DFT results

compound & space group & system & theory & result \\
\hline
In2Ga2As3Sb & Pm & neutral Ga-on-As antisite (site 3 of 3), 32-atom cell & PBEsol & theoretical gap between the highest occupied and lowest unoccupied levels 0.000 eV \\
ordered Ge$_{0.7}$Si$_{0.3}$ & Cm, monoclinic & neutral germanium vacancy defect (site 3 of 4), 30-atom supercell & PBE & theoretical gap between the highest occupied and lowest unoccupied levels 0.000 eV \\
luzonite-type In$_{0.25}$Ga$_{0.75}$As & - & neutral indium vacancy defect, 32-atom supercell & PBEsol & theoretical gap between the highest occupied and lowest unoccupied levels 0.000 eV \\
YSc5N6 & C2/m & - & PBE & theoretical gap between the highest occupied and lowest unoccupied levels 0.000 eV \\
IrSb$_{3}$ (iridium triantimonide) & Im$\bar{3}$, cubic & sulfur-for-antimony substitution, 1 out of 24 & r²SCAN & theoretical gap between the highest occupied and lowest unoccupied levels 0.000 eV \\
Sn$_{3}$STe$_{2}$ & P$\bar{3}$m1, trigonal & neutral tellurium antisite on the sulfur site, 24-atom supercell & r²SCAN & theoretical gap between the highest occupied and lowest unoccupied levels 0.000 eV \\
Sn$_{2}$PtSSe$_{5}$ & Cm, monoclinic & arsenic-for-selenium substitution (site 2 of 3), 20% As doping & LDA & theoretical gap between the highest occupied and lowest unoccupied levels 0.000 eV \\
MgCuP & Pnma & - & r²SCAN+rVV10 & theoretical gap between the highest occupied and lowest unoccupied levels 0.194 eV \\
Al4P3As & P-4m2 & neutral P vacancy (site 2 of 2), under +1.5% of biaxial strain in the (001) plane, 32-atom cell & HSE03 & theoretical gap between the highest occupied and lowest unoccupied levels 0.000 eV; largest on-site spin moment 0.051 Bohr magnetons \\
ordered Si$_{0.5}$Ge$_{0.5}$ & Cm, monoclinic & neutral germanium vacancy defect (site 2 of 5), 30-atom supercell & AM05 & theoretical gap between the highest occupied and lowest unoccupied levels 0.000 eV \\
hexagonal molybdenum ditelluride & - & neutral molybdenum vacancy defect, 24-atom supercell & optB88-vdW & theoretical gap between the highest occupied and lowest unoccupied levels 0.000 eV \\
vacancy-ordered double perovskite cesium tin(IV) iodide & - & neutral native tin interstitial, 36-atom supercell & HSE03 & theoretical gap between the highest occupied and lowest unoccupied levels 0.000 eV; M$_{tot}$ per cell 0.000 Bohr magnetons; largest on-site spin moment 0.147 Bohr magnetons \\